Computed values

Crystal  Symmetry  measured  Method  Result
perovskite-type NbO3Rb  Amm2  -  r2SCAN+rVV10  bulk modulus 109 GPa
CrLi2O8V3  C2/m  -  r2SCAN+U  swelling on filling with Mg 1.0 %; mean voltage on filling with Mg 1.50 V; mean binding energy of Mg in the voids 3.00 eV per atom; Mg atoms taken up per formula unit 1; energy above rivals once filled with Mg 64 meV per atom
C1b AgAsMg  -  -  HSEsol  formation energy -0.28 eV per atom
C2N2Se2Sr  C2/c  -  HSE  computed band gap 4.43 eV
I2V  Pnma  I2V (P-3m1): density 5.25 g/cm³ (X-ray density), cohesive energy 3.4 eV per atom (heats of formation)  r2SCAN+rVV10  density 5.35 g/cm³; cohesive energy 3.43 eV/atom
Ni9Zn7B4  Pm  -  r²SCAN  density 8.13 g/cm³; energy above competing phases 31 meV/atom; cohesive energy 4.08 eV/atom; states at Fermi level 0.36 per eV per atom
Ag4GeTe3  P6_3/mmc  -  GGA-PBE  density 7.13 g/cm³; energy above competing phases 26 meV/atom; cohesive energy 2.67 eV/atom
B4TaTi  R-3m  -  r²SCAN  volume 9.1 Å³ per atom